Computed values

Calculations on the reaction Hf-O + CH3OH → Hf-OCH3 + H-O of one molecule with one Hf-O bond in HfSiO4 in the amorphous state (at one 2.19 Å bond picked as typical, with the attacked Hf bonded to 7 O, and the leaving O to 1 Si and 2 Hf at angles of 87° and 136° to the bond) with r²SCAN+rVV10 (remark: a learned potential made the glass; other bonds change too) yield a change in zero-point energy on forming the prereaction complex from the gas-phase molecule and the empty glass of 0.09 eV.

With DD-r²SCAN, we obtain for La on Hf's site next to Y on Hf's site in HfO2 (space group Pca21) (in its lowest form at each charge) (remark: the pair may not be bound; not checked against measurements) a min eig(Pij), elastic dipole tensor, q = -2, EF − E_VBM = 0 (positive for expansion) of 26.3 eV, a second-largest principal value of the elastic dipole tensor Pij at q = -2 with the Fermi level at the valence band edge (positive sign for expansion) of 31.3 eV and a most positive principal value of the elastic dipole tensor for charge state -2, Fermi level pinned at the VBM (positive for an expansive defect) of 42.6 eV.

With ωB97M-V/SMD//B3LYP-D4, we obtain for the fourth transition state in the aqueous cleavage of the Si-O bond of SiF3-OSi(OH)3 (a cluster model of SiO2) by HF2⁻ (6 further explicit waters, etchant at 1 mol/L, associative path; at this point: Si-O breaks) a bond order (Wiberg) of the Si–O linkage to the departing fragment of 0.04, a partial charge on the central Si from IAO population analysis of 2.08 e and a charge of the departing O atom in the intrinsic atomic orbital basis of -0.90 e.

With r²SCAN+rVV10, we obtain for Zr(NEtMe)4 adsorbed on a free monolayer of MoS2, with one top S in 16 missing (coverage 0.72 per nm², intact) (remark: not checked against measurements; the gap nearly closes, so it's sensitive to the cell and method) an electronic adsorption energy ΔE_ads, exothermic negative of -0.97 eV.

Calculations on a CuInP2S6-type monolayer of CuAlP2S6 (relaxed from a polar start, dipole pointing up) with HSE06 on r²SCAN+rVV10 geometries (remark: not checked against measurements; another form is lower than the polar one) yield a valence-band maximum (VBM) at K vs. vacuum above the slab of -6.382 eV and a CBM at Γ vs. vacuum (top surface) of -3.007 eV.

Calculations on near-interface H interstitial in HfSiO4/Si(001) (0.2 Å into the amorphous HfSiO4 from interface 1, the upper (001) face of Si against HfSiO4, bonded to 1 Hf + 1 Si at charge +1, bonded to 1 Si at charge -1) with TASK (remark: one site in one model; one charge is only metastable; includes a wider rearrangement of the stack; its rebonding leaves an atom further out short of a bond; not converged with the cell's size; the same calculation in HSE06 missed its lab check) yield an ε(+1/0) − E_VBM, Si of 1.68 eV.

With DFT (r2SCAN), we obtain for a nearest-neighbor Mg_Zr–N_O pair in baddeleyite (ZrO2) (charge +3, on the O site with 3 Zr at 2.05 to 2.16 Å, atom: O with 1 N at 1.28 Å, 1 Mg at 2.24 Å and 2 Zr at 2.44 to 2.59 Å, 1.3 Å from the defect) an O Bader charge q (ground state) of -0.74 e and a change in O Bader charge relative to the perfect crystal of 0.56 e.

Calculations on the band of the bend of CH bonded to two C and Ru (mixed with the C-C stretch of CH bonded to two C and Ru; twist of CH2 bonded to two C; the 2nd highest in wavenumber of 5 such; 4 modes per cell) at the reacting site after the step Ru(EtCp)2 → C14H17Ru* + H* (Ru(EtCp)2 dissociates at a C-H bond of an ethyl's CH3) on uncovered (111) face of iridium (1.0 nm² cell) with r²SCAN+rVV10 (remark: such values missed their lab check in r2SCAN+rVV10; the product may have lower forms) yield an intensity-weighted harmonic frequency ΣI_iω_i/ΣI_i of 1249 1/cm and a harmonic wavenumber with deuterium substituted for hydrogen of 1019 1/cm.

With DFT (r2SCAN), we obtain for a Zn atom (bonded to 4 O; 2.84 Å from the defect) at an O vacancy holding one H (charge -1; as H on metal; the missing O was bonded to 1 In, 1 Ga and 1 Zn; nearest metals Zn at 1.7 Å, In at 1.9 Å, Ga at 2.3 Å, Ga at 2.6 Å and Ga at 3.1 Å) in InGaZnO4 in the amorphous state (remark: such values missed their lab check; a learned potential made the glass; it may ionize in a larger cell; metals trap two of the electrons, and in HSE06 such forms are almost never as stable as charge +1) a ⁶⁷Zn C_Q of 9.9 MHz and an electric field gradient asymmetry parameter of 0.70.

With r²SCAN+rVV10, we obtain for cluster of 5 Re atoms on Ag(111) (lowest form found, unreacted with the surface) (remark: this method missed its lab check; rests on an intact structure that is metastable against reacting with the surface) an Eb/n relative to isolated adatoms (positive = attractive) of 2.73 eV, an energy to remove one atom from the cluster as an isolated adatom of 3.59 eV, a per-atom energy with the bulk metal as zero of 3.02 eV, a mean adsorption energy per atom relative to free atoms (positive = exothermic) of 4.94 eV and an energy to split into supported clusters of 3 and 2 atoms of 4.72 eV.

With r²SCAN+rVV10 on rev-vdW-DF2 geometries, we obtain for an ordered monolayer of the sulfonic acid C4H10O3S (R-SO3H → RSO3* + H*, R = butyl, H* on a surface anion) on bare tetragonal SrTiO3(001), TiO2-ended (2.2 molecules per nm², 2 per cell) (remark: not checked against measurements) a reaction energy per molecule relative to the uncoated surface and gas-phase molecules (negative = favorable) of -3.30 eV.

Calculations on tantalum-doped In2O3 (Ia-3) containing 4.8×10²⁰ cm⁻³ of substitutional Ta_In (1.56% of that sublattice) (periodic array of neutral dopants, site beside 6 O, at the undoped r2SCAN lattice, site symmetry 2, no spin-orbit coupling) with TASK on r²SCAN geometries (remark: not checked against measurements; another form is close in energy, and other methods may prefer it) yield a ratio of doped to pristine band group velocity at the Fermi level, with supercell folding corrected for of 0.99, a spectral weight of the unfolded band at the Fermi surface of 98 %, a fraction of the band's weight on tantalum at the Fermi surface of 0.5 % and a wavefunction weight of the undoped band on the replaced atom at kF of 0.9 %.

Calculations on Pca2₁ HfO2 with Y on 3.12% and P on 3.12% of the cation sites (stress-free, one quasi-random Hf30YPO64 cell) with r²SCAN+rVV10 yield an ECN of O of 3.2 and a mean bond length at O sites of 2.090 Å.

Calculations on gaseous W(CO)5(SMe2) (name: pentacarbonyl(dimethyl sulfide)tungsten) with G0W0@ωB97X-D3(BJ)//ωB97X-D3(BJ) (remark: not checked against measurements) yield a vertical ionization energy from occupied level 7 (counted from the HOMO, degenerate levels as one) of 13.7 eV, a vertical ionization energy from occupied level 8 (counted from the HOMO, degenerate levels as one) of 14.2 eV, a vertical ionization energy from occupied level 9 (counted from the HOMO, degenerate levels as one) of 14.7 eV, a vertical ionization energy from occupied level 10 (counted from the HOMO, degenerate levels as one) of 14.9 eV, a vertical ionization energy from occupied level 11 (counted from the HOMO, degenerate levels as one) of 14.9 eV and a vertical ionization energy from occupied level 12 (counted from the HOMO, degenerate levels as one) of 15.3 eV.

Calculations on a nearest-neighbor As_N–As_N pair in wurtzite GaN (net spin 0 μB at charge +2 and 1 μB at charge +1) with hybrid DFT (HSE06) (remark: such barriers missed their lab check, and real ones can be far lower) yield a classical electron capture barrier at charge +2 from the configuration coordinate diagram of 0.39 eV, an electron capture barrier from Marcus theory (initial charge state +2) of 0.37 eV, a classical barrier to hole trapping by the defect in charge state +1, from configuration-coordinate curves of 0.05 eV and a Marcus barrier for hole capture in charge state +1 of 0.02 eV.

With hybrid DFT (HSE06), we obtain for magnesium adatom on a free-standing trigonal-prismatic (2H) MoSe2 monolayer (remark: such sites, shapes and spins missed their lab check) a Δz of Mg above the outermost atomic plane (q = +1) of 1.93 Å, a Bader charge of the Mg atom in charge state +1 of 1.07 e, a total magnetic moment (spin only) in charge state 0 of 0.0 μB, a Mg–Se bond length to the nearest neighbor (q = 0) of 3.16 Å, a Δz of Mg above the outermost atomic plane (q = 0) of 2.53 Å and a Bader charge of the Mg atom in charge state 0 of 0.43 e.

Calculations on the formation of Hf(SiHCl2)Cl3 from HfCl4 and SiHCl via gas-phase insertion with ωB97X-D3(BJ) (remark: the bond is only partly broken in the product) yield a Hf Hirshfeld charge (product) of 0.53 e and a Si Hirshfeld charge (product) of 0.20 e.

Calculations on C on S's site in Zn4SeS3 (space group P-43m) (an ordered alloy) with r²SCAN with HSE06 band edges (remark: the host's gap may be too narrow) yield a (0/-1) defect level above the top of the valence band of 0.95 eV, a (0/-1) defect level below the bottom of the conduction band of 2.08 eV, a (-1/-2) defect level above the top of the valence band of 1.87 eV and a (-1/-2) defect level below the bottom of the conduction band of 1.16 eV.

Calculations on Ba-doped polar orthorhombic Hf0.5Zr0.5O2 (Pca2₁) with Ba on 3.12% of cation sites and charge-compensating vacancies on 1.56% of O sites ((001) film at +1% biaxial strain, one quasi-random Zr16Hf15BaO63 cell, uniform polarization reversal with the polar and spacer layers swapping roles) with DFT (LDA) (remark: the same calculation in r2SCAN+rVV10 missed its lab check; real films switch at far lower fields) yield an Ec (intrinsic, max. path slope, forward) of 17.2 MV/cm and an Ec,int from the path's maximum slope, backward direction of 10.2 MV/cm.

With transition-state theory on PBEsol with r²SCAN+rVV10's prefactor, we obtain for a single Ni adatom on Cu(110) under 3% of biaxial compression (remark: not checked against measurements) a per-path rate constant for hopping in the direction with the second-lowest barrier at 25 °C of 5.5e-18 s⁻¹, a per-path rate constant for hopping in the direction with the second-lowest barrier at 100 °C of 5.9e-12 s⁻¹, a per-path rate constant for hopping in the direction with the second-lowest barrier at 250 °C of 4.4e-05 s⁻¹ and a per-path rate constant for hopping in the direction with the second-lowest barrier at 400 °C of 0.29 s⁻¹.

With PBEsol on r²SCAN geometries, we obtain for solute Cu atoms in NbAl3 (space group I4/mmm) (rich limits set by the pure elements or spontaneous vacancies, ignoring other compounds) (remark: the same calculation in r2SCAN missed its lab check) an equilibrium activation energy Q for diffusion via Al vacancies in the Nb-rich limit, measured from its lowest-energy site of 3.39 eV and an equilibrium activation energy Q for diffusion via Al vacancies in the Al-rich limit, measured from its lowest-energy site of 3.97 eV.

With LAK on r²SCAN geometries, we obtain for an H atom (neighbours Ga at 1.53 Å (which has 3 O); nearest O at 2.33 and 2.36 Å) at an O vacancy holding one H (charge 0; as H on metal; the missing O was bonded to 2 In and 2 Ga; nearest metals Ga at 2.0 Å, In at 2.1 Å, Ga at 2.2 Å, In at 2.2 Å and Zn at 3.4 Å) in amorphous In-Ga-Zn oxide (In:Ga:Zn = 2:3:1) (remark: not checked against measurements; a learned potential made the glass; it may ionize in a larger cell; this form is never the stable one in HSE06) a Fermi contact term of the ¹H hyperfine interaction of 65 MHz, a principal hyperfine parameter Aii of ¹H (smallest in magnitude) of 62.0 MHz, a ¹H HFCC (intermediate-magnitude principal component) of 63.9 MHz and a principal ¹H hyperfine coupling constant of greatest magnitude of 69.2 MHz.

With r²SCAN-D4/SMD//B3LYP-D4, we obtain for the breaking of the Al-N bond in a cluster model of AlN, Al(OH)F(H2O)-NHAl(OH)2(H2O), on reaction with OH⁻ in the aqueous phase (3 further explicit waters, etchant at 1 mol/L, hydrolysis) (remark: this method missed its lab check; the metal has fewer neighbors than in many solids, so may react far more easily than its film; the metal may hold too few waters; ωB97M-V's barriers on metals are below measured ones; forms with a further bridge, which can be much lower, were left out) an activation free energy at 25 °C (largest rise from the reactants or any earlier minimum) of 43.1 kJ/mol and a log10 of the reaction rate per bond in 1/s from the Eyring equation at 25 °C with 1 M etchant of 5.2.

With rev-vdW-DF2, we obtain for an antiparallel bilayer of Bi2SeTe2 sliding from AbCaB CbAcB to AbCaB AcBaC stacking (sites lettered from the bottom, anions in capitals) (remark: not checked against measurements) a unit-cell parameter frozen at the single-layer value of 4.295 Å, a change in the potential step ΔV = V(vacuum above) − V(vacuum below) of -101.6 mV, a switchable 2D sheet polarization (half the size of the change in dipole per area normal to the plane) of 0.450 pC/m, a monolayer 2D elastic constant C11 of 60.2 N/m and a monolayer 2D elastic constant C12 of 14.9 N/m.